Simulation summary

Within transition-state theory on RPBE, a single Mo adatom on the Co(0001) surface whose outermost layer is one-quarter Ge (remark: not checked against measurements; functionals disagree on its spin; the added element's arrangement is assumed; the prefactor is assumed, and may be tenfold off) is found to have an atomic exchange rate per path, adatom with surface atom, at 25 °C of 7.5 s⁻¹, an atomic exchange rate per path, adatom with surface atom, at 100 °C of 1500 s⁻¹, an atomic exchange rate per path, adatom with surface atom, at 250 °C of 650000 s⁻¹ and an atomic exchange rate per path, adatom with surface atom, at 400 °C of 1.9e+07 s⁻¹.
Within transition-state theory on r²SCAN+rVV10 (no better than guessing on published processes), the initial uptake of isopropoxodimethylaluminium after the inhibitor acetic acid (100 Pa; a full layer wherever it stays) on bare Cu(111) versus amorphous Al2O3 with 7.2 OH per nm² (precursor at 10 Pa) (remark: this method missed its lab check on sticking probabilities; first steps on ideal surfaces, not a film's selectivity; one patch of a glass that a learned potential made; the slab has a lower form; this approach missed its lab check on selectivity; uptake on Al2O3 may be too low; uptake on Cu(111) is rough) is found to have a log10 of the Cu(111)/Al2O3 uptake rate ratio at 150 °C of 15.5, a log10 of the Cu(111)/Al2O3 uptake rate ratio at 250 °C of 13.3 and a log10 of the Cu(111)/Al2O3 uptake rate ratio at 350 °C of 11.8.
acetylacetone (enol) adsorbed on bare Ge(100), with buckled dimers (p(2×2)) (undissociated, 0.78 molecules/nm²) was studied in rev-vdW-DF2//r²SCAN+rVV10 (remark: the same calculation in r2SCAN+rVV10 missed its lab check), where its adsorption energy (negative if bound) equals -0.85 eV.
A Hf atom (in Cl3Hf; bonded to 3 Cl, and to 3 O of the surface) of the adsorbed product of the step O-H* + HfCl4 → O-HfCl3* + HCl on amorphous Al2O3 surface at a coverage of 7.2 OH per nm² (areal coverage of 0.90 per square nanometer) was studied in r²SCAN ΔSCF on r²SCAN+rVV10 geometries (remark: not checked against measurements; one small patch, and a learned potential made the glass; the surface is metastable, as it has a lower form; the product may have lower forms; less sure for a transition metal in a compound), where its EB(Hf 4f7/2) − EB(Hf 4f7/2 of Hf bonded to 4 Cl in gas-phase HfCl4) equals -2.06 eV, its initial-state term of ΔEB(Hf 4f7/2) relative to Hf attached to 4 Cl in HfCl4 gas equals -1.16 eV and its screening term in ΔEB(Hf 4f7/2) relative to Hf bound to 4 Cl in HfCl4(g) equals -0.90 eV.